Within rev-vdW-DF2, Ni(CO)2/NiAl(100) (Al-terminated) is found to have a Bader charge on the adsorbate (net) of -1.75 e, a work-function difference between the surface with and without the adsorbate, one adsorbate per 1.0 nm² of 0.46 eV and a highest harmonic vibrational frequency of the adsorbate of 1960 1/cm. Within r2SCAN, a Ga atom (bonded to 4 O; 3.96 Å from the defect) at interstitial H (charge +1; as a hydroxyl; nearest metals Ga at 2.3 Å, Zn at 2.3 Å, Ga at 2.6 Å, Ga at 2.7 Å and Ga at 2.8 Å) in non-crystalline Ga-Zn oxide of metal composition Ga:Zn = 5:1 (remark: not checked against measurements; a learned potential made the glass; includes a lasting rearrangement of the glass; without the cell's charged background, about 0.2 eV higher per unit of positive charge; with the core hole its sign may differ) is found to have an initial-state Ga 1s core-level binding energy shift relative to the Ga average in the defect-free film of -0.20 eV and an initial-state Ga 1s core-level shift (CLS) from the same atom's binding energy in the pristine structure of 0.04 eV. Si2Cl6 on Co/Si-terminated CoSi(100) with preadsorbed acac (2.6 nm⁻²) (1.56 nm² cell, acac: acetylacetonate) was studied in rev-vdW-DF2, where its maximum Cl–Si bond distance in the adsorbate equals 2.05 angstrom and its intra-adsorbate Si–Si bond length equals 2.35 angstrom. An O atom (bonded to 4 Zn; 3.51 Å from the defect) at an O vacancy holding two H (charge +2; as one H on metal and a hydroxyl; the missing O was bonded to 2 Ga and 1 Zn; nearest metals Ga at 1.9 Å, Ga at 1.9 Å, Ga at 2.9 Å, Zn at 3.0 Å and Zn at 3.3 Å) in non-crystalline Ga-Zn oxide of metal composition Ga:Zn = 1:2 was studied in LAK on r2SCAN geometries (remark: such values missed their lab check; a learned potential made the glass), where its nuclear quadrupole coupling constant C_Q of ¹⁷O equals 1.73 MHz.